crystal	case	functional	remark	log10 reaction rate (s⁻¹ per free site, from the gas, 1 Torr, 100 °C)	log10 reaction rate (s⁻¹ per free site, from the gas, 1 Torr, 200 °C)	log10 reaction rate (s⁻¹ per free site, from the gas, 1 Torr, 300 °C)	log10 reaction rate (s⁻¹ per free site, from the gas, 1 Torr, 400 °C)	log10 k for the surface reaction of the adsorbed reactant (k in s⁻¹, 100 °C)	log10 k for the surface reaction of the adsorbed reactant (k in s⁻¹, 200 °C)
(101) face of α-cristobalite (SiO2) bearing 4.9 single silanols (≡Si–OH) per square nanometre	reaction OH* + EtOH → OEt* + H2O (surface group's replacement), cell area 1.63 nm²	transition-state theory on rev-vdW-DF2//r²SCAN+rVV10	not checked against measurements	-7.3	-5.7	-4.7	-3.9	-5.6	-1.8